RuO(EtCp) adsorbed on Ru(10-11) by rev-vdW-DF2 → nearest-neighbour distance from adsorbate Ru to surface Ru 2.61 Å, shortest O–Ru bond length between adsorbate and surface 2.04 Å, r_max(C–C), adsorbate-internal bonds 1.53 Å, d_max(Ru-C) within the adsorbate 2.28 Å, Ru–O bond distance in the adsorbate 2.06 Å